Calculated properties

Q: What does r2SCAN-L give for W$_{3}$Ru$_{5}$ (space group P$\bar{6}$m2, #187)?
A: The electronic density of states near the Fermi level (within about 0.2 eV) is 0.915 states/eV per atom.

Q: What does r2SCAN give for Ti$_{4}$SiSn (space group C2/m, #12)?
A: The electronic density of states near the Fermi level (within about 0.2 eV) is 0.757 states/eV per atom, the free-carrier plasma energy averaged over all directions is 2.979 eV and the orientationally averaged ρλ figure of merit is 17.23 10⁻¹⁶ Ω m².